1. monoclinic Y$_2$MoO$_6$, XPS Y 3d signal, reference: yttrium, in space group 194: DFT-r2SCAN E$_B$ referred to the valence-band maximum (VBM) 155.37 eV, XPS chemical shift -0.43 eV, core-level shift in the initial-state approximation -2.78 eV, core-level shift due to final-state effects 2.35 eV
2. ordered MgSn$_{0.5}$Si$_{0.5}$P$_2$ [I$\bar{4}$], XPS P 2p3/2 signal: DFT-HSE06 E$_B$ referred to the valence-band maximum (VBM) 127.36 eV